First-principles data

Crystal & Space group & Functional & Result \\
\hline
monoclinic Y$_{3}$Rh$_{2}$Si$_{4}$ & C2/m, #12 & DFT-r2SCAN & formation energy from the elements -1.0 eV atom⁻¹ \\
Fe12CoGe3 & Pm-3m & r2SCAN with spin–orbit coupling & orbital magnetic moment of cobalt with spins along the a axis 0.069 Bohr magnetons; orbital magnetic moment of germanium with spins along the a axis 0.002 Bohr magnetons \\
BiAlSe3 & Ama2 & r2SCAN+rVV10 & effective mass of electrons 0.45 m₀ \\
tetragonal CoRu$_{2}$Al$_{3}$ & P4/mmm, #123 & DFT-r2SCAN & stiffness coefficient c$_{11}$ 311 GPa; stiffness coefficient c$_{12}$ 135 GPa; stiffness coefficient c$_{13}$ 138 GPa; stiffness coefficient c$_{33}$ 342 GPa; stiffness coefficient c$_{44}$ 133 GPa; stiffness coefficient c$_{66}$ 145 GPa \\